DFT results

ordered Ta0.2Nb0.8N (P-6m2, hexagonal) / PET-OMat-S (machine-learned potential) / formation energy from the elements: -1.15 eV per atom
Fe2Co2PdNi (P4/mmm, tetragonal) / AM05 (remark: doubtful: it includes the strain energy of another functional's geometry) / formation energy from the elements: 0.08 eV per atom
ScTaO4 (Pc) / vdW-DF-C09 / formation energy from the elements: -3.50 eV per atom
ZnGeNAs (P3m1, trigonal) / DFT (PBEsol) / formation energy from the elements: 0.20 eV per atom
TaW2ReS8 (P-6m2, hexagonal) / DFT (PBE) (remark: doubtful: it includes the strain energy of another functional's geometry) / formation energy from the elements: -0.80 eV per atom
wurtzite CdTe, relaxed from Cmc2_1 / PET-OMat-S (machine-learned potential) / formation energy from the elements: -0.46 eV per atom; vs observed: CdTe (zincblende, F-43m): formation enthalpy = -22.1 kcal/mol
CoPtNi (P3m1) / DFT (PBEsol) / formation energy from the elements: 0.02 eV per atom
Ca2AuAlO4 (P4/mmm) / DFT (LDA) (remark: doubtful: it includes the strain energy of another functional's geometry) / formation energy from the elements: -2.25 eV per atom